First-principles data

Crystal, Symmetry, System, Functional, Remark, Result
monoclinic Cd3Mg3TeS3Se2, Cm, -, DFT-r2SCAN, -, volume 26.8 Å³/atom
rhombohedral NaBrF6, R-3m, -, optB88-vdW, -, lowest optical phonon at the zone centre (negative if imaginary) -126.2 cm⁻¹
rhombohedral ordered ScIn0.5Ga0.5O3, R3, "+1.5% uniaxial deformation along [11-20], cell otherwise fixed", mBJ, -, electron effective mass 0.54 m_e
cubic LaMn2, Fd-3m, -, mBEEF, not the ground state, density of states within about 0.2 eV of the Fermi level 1.323 states/eV per atom; spin polarisation near the Fermi level -39.03 %; largest spin moment on one atom 3.811 μB
Ru2Ni, C2/m, -, DFT-r2SCAN, -, density 11.41 g/cm³; mean distance to the nearest neighbour 2.595 Å; lattice constant a 8.315 Å; lattice constant b 3.678 Å; lattice constant c 5.244 Å; β of the conventional cell 108.8 °
orthorhombic ordered Hf2Fe2CuRhAl0.5In1.5, Fmm2, (001) in-plane biaxial strain of -1%, DFT-r2SCAN, doubtful, volume 15.7 Å³/atom
Ga2S2Te, R-3m, -2% biaxial strain in the (0001) plane, HSE06+D3(BJ), -, theoretical band gap 0.00 eV
wurtz-stannite AgCd2GaS4, -, -, PET-MAD-S 1.6 (machine-learned potential), -, formation energy -0.75 eV/atom
tetragonal Co4NiSi5, P4/m, -, HISS, -, density of states within about 0.2 eV of the Fermi level 0.130 states/eV per atom; spin polarisation near the Fermi level -14.44 %; largest spin moment on one atom 0.810 μB
tetragonal BaAgSeF, P4/nmm, -, vdW-DF3-opt1, -, shear modulus (Hill average) 25.61 GPa; Young's modulus (Hill average) 66.83 GPa; elastic constant C11 103.4 GPa; elastic constant C12 32.98 GPa; elastic constant C13 45.80 GPa
tetragonal SrMnSb2, P4/nmm, -, DFT-r2SCAN, -, formation energy -0.77 eV/atom
monoclinic ordered Cd0.6Mg0.4S0.2Te0.8, Cm, -, DFT-HSE06, -, theoretical band gap 1.97 eV